Compound	Symmetry	Theory	Mean atomic volume [Å³/atom]
Ti6CN5	No. 10	CHGNet 0.3.0 (machine-learned potential)	10
Cd3Se2S	No. 44	GGA-PBE	29